Relaxed structures from a DFT study of these cases:
- an O vacancy with added H near the interface of Al2O3 on As-terminated In0.5Ga0.5As(001)
- an O vacancy near the interface of Al2O3 on As-terminated In0.5Ga0.5As(001)

They can include metastable forms and reference structures, such as a clean host or a free molecule. Learned potentials proposed many of the starting structures, and made any amorphous part.

A periodic cell (Al58As56Ga24H5In24O80, charge -1), relaxed in HSE06:
247
Lattice="11.849 0 0 0 11.7451 0 -0.5169 -0.4714 31.2563" pbc="T T T"
As 0.965 0.754 0.219
As 7.984 2.115 0.197
As 4.183 4.729 0.178
As 8.13 7.736 0.264
As 10.654 4.815 0.373
H 5.277 5.762 0.396
As 0.659 6.486 0.446
As 3.499 9.358 0.633
As 9.609 9.685 0.641
In 11.819 2.759 1.559
In 5.741 2.944 1.646
In 5.816 8.722 1.557
Ga 2.68 11.476 1.599
Ga 8.543 0.011 1.717
Ga 9.023 5.919 1.849
Ga 2.631 5.719 1.855
In 11.709 8.586 1.86
As 4.141 1.307 3.004
As 10.102 1.379 3.098
As 7.396 4.399 3.103
As 4.198 7.181 3.161
As 7.274 10.178 3.199
As 1.434 4.123 3.279
As 1.404 10.119 3.279
As 10.158 7.271 3.501
Ga 8.7 2.814 4.574
In 5.671 11.651 4.639
Ga 2.86 2.717 4.663
In 5.719 5.702 4.678
Ga 2.815 8.624 4.662
In 11.597 11.596 4.655
In 11.732 5.632 4.773
Ga 8.666 8.736 4.76
As 1.428 1.274 6.114
As 7.332 1.343 6.083
As 4.141 10.131 6.135
As 4.185 4.185 6.162
As 10.041 4.208 6.155
As 1.463 7.168 6.167
As 7.292 7.205 6.154
As 10.057 10.16 6.202
Ga 8.678 -0.114 7.609
In 11.682 2.746 7.599
Ga 2.8 5.676 7.607
Ga 8.68 5.724 7.604
In 11.673 8.631 7.624
In 5.723 8.673 7.645
Ga 2.766 11.56 7.622
In 5.769 2.746 7.653
As 4.154 1.268 9.102
As 10.074 1.3 9.077
As 1.408 4.236 9.071
As 7.333 4.259 9.104
As 4.144 7.145 9.074
As 10.052 7.172 9.09
As 1.412 10.098 9.106
As 7.334 10.151 9.088
Ga 2.778 2.764 10.537
Ga 8.723 2.778 10.538
In 5.705 5.698 10.592
In 11.623 5.663 10.558
Ga 2.771 8.581 10.554
Ga 8.691 8.672 10.567
In 5.756 11.572 10.618
In 11.654 11.572 10.568
As 1.381 1.345 12.004
As 7.367 1.354 12.038
As 1.365 7.122 12.013
As 7.299 7.191 12.021
As 4.188 10.006 12.004
As 4.135 4.187 12.06
As 10.071 4.172 12.063
As 10.075 10.121 12.056
Ga 2.794 -0.2 13.317
Ga 8.642 5.67 13.433
Ga 8.757 -0.075 13.523
Ga 2.678 5.61 13.493
In -0.198 8.6 13.518
In -0.184 2.741 13.621
In 5.794 2.788 13.579
In 5.745 8.591 13.626
As 4.15 1.187 14.813
As 1.416 10.2 14.811
As 4.011 7.05 14.949
As 9.981 7.081 14.893
As 7.402 10.205 14.937
As 1.381 4.195 15.14
As 7.299 4.367 15.078
As 10.107 1.308 15.174
Ga 2.827 8.797 16.266
Ga 2.756 2.451 16.419
Ga 8.787 8.707 16.354
In 5.627 11.493 16.422
Ga 8.708 2.932 16.546
In 11.515 5.7 16.519
In 5.485 5.63 16.62
In -0.102 11.461 16.611
As 0.725 7.924 17.488
As 6.573 7.861 17.58
H 8.419 0.3 17.758
As 2.113 0.499 17.782
As 7.309 1.331 17.808
As 4.471 3.472 17.807
As 4.64 9.517 17.85
As 10.64 9.423 17.936
As 9.915 4.56 18.262
H 1.071 7.654 18.937
Al 2.896 3.979 19.468
H 6.054 5.539 19.525
O 9.593 -0.24 19.745
O 1.291 4.679 19.767
O -0.022 1.938 19.926
Al -0.244 3.722 19.858
Al 6.548 7.99 20
Al 1.566 1.065 20.067
Al 7.48 1.752 20.248
Al 9.171 6.192 20.234
O 6.885 9.706 20.199
O 4.563 0.403 20.28
Al 10.394 1.045 20.515
O 9.151 2.337 20.525
O 2.701 2.501 20.63
O 3.632 5.142 20.634
Al 8.36 10.655 20.565
Al 4.483 2.023 20.705
O 6.097 2.788 20.699
Al 5.66 10.932 20.736
Al 5.269 5.787 20.868
O 7.658 7.006 20.925
O 5.119 7.574 21.009
O 7.186 0.186 21.058
Al 2.004 5.842 21.085
O 1.242 -0.089 21.307
O 2.523 7.515 21.432
O 11.162 3.811 21.613
O 8.814 4.975 21.565
Al 10.111 8.178 21.562
O 0.321 6.416 21.714
O 9.232 9.801 21.835
O -0.157 8.99 21.897
Al 9.323 3.365 22.002
Al 3.939 8.441 22.054
O 4.72 10.11 22.054
O 10.546 0.746 22.28
O 6.164 5.172 22.324
Al 6.17 3.387 22.42
Al 0.778 10.449 22.406
O 4.386 2.682 22.464
O 1.898 4.756 22.549
Al 1.085 7.861 22.474
O 7.782 2.58 22.611
Al 7.851 6.134 22.597
Al 2.692 3.218 22.736
Al 0.111 4.981 22.67
O 9.406 7.2 22.953
O 2.087 9.407 23.029
Al 9.793 10.752 23.224
Al 11.396 1.886 23.338
O 1.257 2.388 23.339
Al 4.813 11.021 23.618
O 5.911 0.784 23.736
O 10.075 3.035 23.676
O 4.082 7.767 23.735
O -0.36 10.765 23.834
Al 7.524 1.455 23.94
O 8.514 -0.008 23.961
O 3.564 0.549 24.136
O 7.095 7.182 24.101
O 1.221 7.377 24.182
O 6.091 3.22 24.266
O 8.295 4.982 24.293
Al 4.658 1.996 24.398
O 11.43 5.197 24.359
O 6.157 10.053 24.385
Al 8.851 7.691 24.542
O 9.103 9.436 24.516
O 3.233 3.345 24.601
Al 2.623 8.592 24.619
Al 5.436 7.264 24.732
Al 9.881 4.379 24.851
O 3.799 10.009 24.894
Al 7.76 10.442 24.948
Al 6.698 4.706 24.997
O -0.078 1.474 25.057
Al 1.532 2.436 25.209
O 5.139 5.56 25.223
Al -0.099 -0.234 25.405
Al 0.824 6.08 25.359
Al 3.053 -0.25 25.687
O 7.948 1.7 25.727
Al 3.639 4.672 25.771
O 9.582 7.017 25.949
O 2.501 5.946 25.951
Al 5.36 9.895 26.008
O 1.386 10.784 25.953
O 4.971 2.013 26.228
O 1.02 3.746 26.235
O 2.472 1.349 26.28
O 5.372 8.131 26.299
O 9.856 3.523 26.403
O 2.27 8.483 26.367
O 10.336 0.049 26.473
Al 9.59 1.716 26.517
O 7.155 10.29 26.592
Al 6.603 2.391 26.664
O 6.843 4.155 26.665
O 4.456 11.168 26.885
O 0.321 6.719 26.961
Al 10.599 7.586 27.226
O 11.178 9.276 27.285
O 3.557 3.901 27.419
Al 1.164 9.592 27.365
Al 3.55 2.085 27.5
Al 2.187 7.018 27.488
Al 1.145 3.693 27.97
Al 5.246 7.653 28.025
Al 10.654 10.859 27.984
Al 9.72 3.748 28.239
O 9.426 1.966 28.301
O 6.942 2.07 28.341
Al 6.791 4.876 28.27
O 3.873 6.566 28.251
Al 7.716 10.064 28.26
O 6.622 6.608 28.398
O 8.401 8.508 28.409
O 0.495 11.165 28.379
O 1.891 2.172 28.612
O -0.47 4.149 28.641
Al 4.788 11.275 28.638
O 8.487 4.936 28.719
O 1.733 5.315 28.698
O 1.804 8.481 28.687
O 9.083 11.151 28.721
O 10.339 6.796 28.817
O 4.746 9.191 28.769
O 4.49 1.388 28.878
Al 3.666 4.918 28.946
O 6.578 11.228 28.997
Al 8.048 0.867 29.139
Al 8.447 6.884 29.075
O 5.473 4.136 29.174
O 3.021 11.077 29.192
Al 1.593 0.499 29.341
Al -0.056 5.79 29.26
Al 5.733 2.395 29.631
Al 3.11 9.309 29.581
H 9.501 9.423 30.466
